{"compound": "orthorhombic ordered Ta0.25Nb0.75P", "space_group": "#25", "system": "-1.2% (010) biaxial strain", "method": "r²SCAN", "a [Å]": 3.292, "unit-cell parameter b [Å]": 3.369, "lattice parameter c [Å]": 11.29, "mass density [g/cm3]": 7.740, "mean nearest-neighbor separation [Å]": 2.520, "minimum distance from Ta to its nearest neighbors [Å]": 2.522}
{"compound": "orthorhombic WHfO4", "space_group": "#65", "system": "+1.2% (001) biaxial strain", "method": "LAK", "computed band gap [eV]": 0.00}
{"compound": "monoclinic ordered Ta0.5Nb0.5P", "space_group": "#8", "method": "GGA-PBE", "minimum distance from Nb to its nearest neighbors [Å]": 2.535, "maximum first-shell bond length around niobium [Å]": 2.546}
{"compound": "hexagonal CaZn2", "space_group": "#191", "system": "+2% (0001) biaxial strain", "method": "MACE-MPA-0 (machine-learned potential)", "V/N [Å³/atom]": 22.5}
{"compound": "tetragonal PbSnO2", "space_group": "#99", "system": "+2% uniaxial deformation along [001], cell otherwise fixed", "method": "PBE+D3", "conduction-band effective mass [m_e]": 0.30}
{"compound": "trigonal B3N2Sb", "space_group": "#157", "method": "rev-vdW-DF2", "V/N [Å³/atom]": 13.8}
{"compound": "rhombohedral ordered RuGe0.25Si0.75", "space_group": "#146", "method": "r²SCAN", "V/N [Å³/atom]": 13.4}
{"compound": "GaAs", "system": "+4.5% axial strain in the [110] direction", "observed": "unstrained GaAs (zincblende, F-43m): band gap = 1.43 eV", "method": "GW (G0W0@PBE)", "remark": "doubtful: the gap is so narrow that the bands may be crossed or inverted", "computed band gap [eV]": 0.02}